DFT results

formula, space group, theory, harmonic average of the effective mass of holes over crystal directions [mₑ]
AgAlSSe, Pm, r²SCAN+D3(BJ), 0.649